First-principles data

CaCuTeF (space group P4/nmm), +1.5% biaxial strain in the (001) plane by GW (G0W0 from HSE06) → calculated band gap E_g 2.78 eV